DFT results

At the r2SCAN+rVV10 level, Bi substituting for Se (site 1 of 3) in Be2Zn5S4Se3 (R3m) (1 in 9) (remark: doubtful: it includes the strain energy of another functional's geometry) shows a substitution energy of 3.71 eV.